Computed values

formula  space group  system  functional  remark  result
Cu₆NiPt  C2/m  (010) slab, d_slab = 3.6 Å  DFT (PBEsol)  doubtful  density of states within about 0.2 eV of the Fermi level 0.559 states/eV per atom
AgV₄Te₈  F-43m  (001) slab, d_slab = 5.4 Å  DFT (PBEsol)  -  density of states within about 0.2 eV of the Fermi level 0.724 states/eV per atom; spin polarisation near the Fermi level -25.84 %; largest spin moment on one atom 0.743 μB
AlCu₅Pt₄  P-1  -  DFT (PBEsol)  -  density of states within about 0.2 eV of the Fermi level 0.345 states/eV per atom; shear modulus (Hill average) 66.74 GPa; Young's modulus (Hill average) 181.1 GPa; Poisson's ratio (Hill average) 0.357; longitudinal speed of sound in a polycrystal 4.583 km/s; transverse speed of sound in a polycrystal 2.160 km/s
FePdAl2  P4/mmm  (110) surface, 8.3 Å film  BEEF-vdW  -  density of states within about 0.2 eV of the Fermi level 0.655 states/eV per atom; spin polarisation near the Fermi level -27.11 %; largest spin moment on one atom 1.590 μB
Zr₅Mg₄  I4/mmm  (100) slab, d_slab = 18.8 Å  hybrid DFT (HSE06)  -  density of states within about 0.2 eV of the Fermi level 0.838 states/eV per atom
Al₆Fe₅  Immm  (001) slab, d_slab = 5.9 Å  hybrid DFT (HSE06)  -  density of states within about 0.2 eV of the Fermi level 0.217 states/eV per atom; spin polarisation near the Fermi level 35.23 %; largest spin moment on one atom 2.795 μB
trimanganese silicide (Mn₃Si)  Pmmn  (100) slab, d_slab = 10.2 Å  DFT (r2SCAN)  -  density of states within about 0.2 eV of the Fermi level 0.775 states/eV per atom; spin polarisation near the Fermi level -13.67 %; largest spin moment on one atom 3.062 μB
Mg2LaZn2  I4/mmm  -  HSE12  -  density of states within about 0.2 eV of the Fermi level 0.596 states/eV per atom
Ti2Si  P-62m  -  DFT (LDA)  -  density of states within about 0.2 eV of the Fermi level 0.608 states/eV per atom
NiSrAs₂  Cmcm  -  hybrid DFT (HSE06)  doubtful  density of states within about 0.2 eV of the Fermi level 0.253 states/eV per atom
MnCr₂V  I4/mmm  -  hybrid DFT (HSE06)  -  density of states within about 0.2 eV of the Fermi level 0.224 states/eV per atom
BaMgAu2Zn  -  (100) film, about 9 Å thick, with Pd for the outermost Au  HISS  -  density of states within about 0.2 eV of the Fermi level 0.407 states/eV per atom
La2Ni2Ag  P4/mbm  -  DFT (r2SCAN)  -  density of states within about 0.2 eV of the Fermi level 0.662 states/eV per atom
dimanganese boride (Mn₂B)  I4/mcm  (100) slab, d_slab = 7.5 Å  DFT (r2SCAN)  -  density of states within about 0.2 eV of the Fermi level 0.641 states/eV per atom; spin polarisation near the Fermi level -8.66 %; largest spin moment on one atom 3.441 μB
copper peroxide (CuO₂)  R-3m  two-dimensional (2D) nanosheet, 1 ML  LDA+U  -  density of states within about 0.2 eV of the Fermi level 1.560 states/eV per atom
Co₄Fe₂CGe₂  -  (101)-oriented film, approximately 12 Å thick, {111} in cubic notation, with iridium replacing the outermost cobalt  hybrid DFT (HSE06)  -  density of states within about 0.2 eV of the Fermi level 0.146 states/eV per atom; spin polarisation near the Fermi level 80.94 %; largest spin moment on one atom 2.933 μB